DFT results

formula; space group; system; functional; remark; result
SnGeSi₈; #44; ε_[001] = +2%, uniaxial; GGA-PBEsol; -; "strain energy per atom 2.851 meV per atom; uniaxial stress (tension positive) 2.180 GPa"
Li2O; Pnma; +1.5% biaxial strain in the (100) plane; rigid-ion Morse (force field); -; "strain energy per atom 2.207 meV per atom; mean in-plane stress (negative in compression) 2.899 GPa"
Mn3N2; I4/mmm; +1% biaxial strain in the (001) plane; GGA-PBEsol; not the ground state; "strain energy per atom 2.337 meV per atom; mean in-plane stress (negative in compression) 4.196 GPa"
Ni₂Cu₄Al; #160; (0001) biaxial strain, ε = -1.6%; EAM (force field); -; "strain energy per atom 4.599 meV per atom; mean in-plane stress (negative in compression) -4.064 GPa"
Cu2GaAlSe4; Aem2; +3.6% biaxial strain in the (001) plane; PET-OMat-S (machine-learned potential); -; "strain energy per atom 11.03 meV per atom; mean in-plane stress (negative in compression) 2.134 GPa"
WCr₂PtC; #123; +1% biaxial strain in (001), no Poisson relaxation; HISS; doubtful; "strain energy per atom 2.722 meV per atom; mean in-plane stress (negative in compression) 4.481 GPa"
ScHfNO₂; #24; (001) biaxial strain, ε = -1%; MACE-MPA-0 (machine-learned potential); -; "strain energy per atom 3.067 meV per atom; mean in-plane stress (negative in compression) -3.987 GPa"
Li4UO5; I4/m; +2.25% biaxial strain in the (001) plane; MACE-MPA-0 (machine-learned potential); -; "strain energy per atom 4.262 meV per atom; mean in-plane stress (negative in compression) 2.694 GPa"
Hg₅ZnSe₅Te; #143; (0001) biaxial strain, ε = +3%; GGA-PBEsol; -; "strain energy per atom 12.43 meV per atom; mean in-plane stress (negative in compression) 2.396 GPa"
Sc₅CoGa₄; #123; (001) biaxial strain, ε = -1%; SevenNet-0 (machine-learned potential); -; "strain energy per atom 0.424 meV per atom; mean in-plane stress (negative in compression) -0.343 GPa"
BaAg2GeSe3S; Cm; +0.75% biaxial strain in the (010) plane; PET-MAD-S 1.6 (machine-learned potential); -; "strain energy per atom 0.603 meV per atom; mean in-plane stress (negative in compression) 0.477 GPa"
alpha2-Ti₃Al; -; (101̄0) biaxial strain, ε = -2.4%; r2SCAN-L; -; "strain energy per atom 15.61 meV per atom; mean in-plane stress (negative in compression) -5.795 GPa"
Cs2YScSe4; P-3m1; +3.6% biaxial strain in the (11-20) plane, other dimensions held; PET-MAD-S 1.6 (machine-learned potential); -; "strain energy per atom 22.50 meV per atom; mean in-plane stress (negative in compression) 2.933 GPa"
Cs2RbAsF6; Fm-3m; -1.2% biaxial strain in the (110) plane; r²SCAN; -; "strain energy per atom 1.389 meV per atom; mean in-plane stress (negative in compression) -0.692 GPa"
Ni₃Cu₇; #12; (010) biaxial strain, ε = +1%; PET-OMat-S (machine-learned potential); -; "strain energy per atom 0.962 meV per atom; mean in-plane stress (negative in compression) 1.342 GPa"
Mg₄Sn₃; #71; +5.4% shear, axes [100] and [010]; PET-OMAD-S (machine-learned potential); -; "strain energy per atom 2.662 meV per atom; stress in shear 0.692 GPa"